- 4H-SiC (P63mc), Re on C's site, on the 2a site with 4 Si neighbours at a mean 1.89 Å: DD-RSH-CAM zero-phonon line for hole capture in charge state 0 1.93 eV, lattice reorganization energy λ (h⁺ capture, initial q = 0) 0.42 eV, mean phonon energy ħω for hole capture at q = 0 68 meV, Huang–Rhys factor (lower bound) for hole capture in the 0 charge state 6.1, classical barrier for nonradiative hole capture in charge state 0 1.37 eV, luminescence band maximum for radiative capture of a hole by the defect with charge 0 1.51 eV